First-principles data

Crystal & Space group & System & Functional & Result \\
\hline
Ag$_3$Ga$_2$AlSe$_6$ & I$\bar{4}$ & substitutional germanium on the gallium site (Ge$_{\mathrm{Ga}}$) (site 2 of 3), 1 in 4 & PET-OMat-S (machine-learned potential) & substitution energy 1.40 eV \\
Ga$_5$N$_2$P$_3$ & Imm2 & - & HSE06 & computed band gap 0.83 eV \\
ScZrNi$_2$(110) surface & Fm$\bar{3}$m & 11.1 Å film & GAM & surface energy 1.68 J/m² \\
FePdP(100) surface & P4/nmm & 5.4 Å film & r2SCAN+rVV10 & surface energy 1.62 J/m² \\